Computed values

Crystal & Symmetry & System & Method & Remark & Result \\
\hline
Ta2Si & I4/mcm & randomly placed Ta atoms on Si sites, 6.2 per 100 lattice sites, or 19% of the Si sites & PBEsol & many defects may have changed form on relaxing & shortest Si–Si distance 2.47 angstrom; smallest separation between any silicon atom and its nearest tantalum neighbour 2.50 angstrom; shortest Ta–Ta distance 2.51 angstrom \\
a-In-Zn-O (cation ratio In:Zn = 1:3) & - & O atom (bonded to 1 In and 3 Zn; 3.00 Å from the defect) at an O vacancy holding one H (charge +1; as H on metal; the missing O was bonded to 1 In and 3 Zn; nearest metals Zn at 2.0 Å, Zn at 2.0 Å, In at 2.4 Å, Zn at 2.4 Å and Zn at 3.2 Å) & r2SCAN & such values missed their lab check; a learned potential made the glass & ¹⁷O quadrupolar coupling constant C_Q -1.15 MHz; EFG asymmetry parameter η 0.72 \\
CaIrSi3 & I4mm, No. 107 & r2SCAN structure & r2SCAN with spin–orbit coupling & - & G/A (ballistic) across (001) 0.506 ×10¹⁵ S/m²; G/A (ballistic) across (100) 0.428 ×10¹⁵ S/m²; G/A (ballistic) across (110) 0.440 ×10¹⁵ S/m²; G/A (ballistic) across (101) 0.457 ×10¹⁵ S/m²; G/A (ballistic) across (111) 0.446 ×10¹⁵ S/m² \\
RuAl & Pm-3m, No. 221 & step (edge ∥ [011]) on the (100) surface (Al termination), unreconstructed, one layer high, from the vicinal (2 -1 1) surface with terraces 4.2 Å wide, third lowest-energy edge termination in PBEsol at midway chemical potentials, whose least coordinated atom is Ru with 8 neighbours, with 1 fewer Al atom per period than the crystal and its terraces would have & PBEsol & - & E_step(unrelaxed) − E_step(relaxed) per step period -278 meV; number of missing neighbors within 3.09 Å per step period, in excess of those of the terraces 4; period along the step edge 4.21 angstrom; h_step 2.98 angstrom \\